Computed values

crystal & functional & remark & migration energy of the substitutional magnesium–ruthenium vacancy complex [eV] \\
\hline
volume diffusion of magnesium in ruthenium & RPBE & the same calculation in r2SCAN missed its lab check & 2.16 \\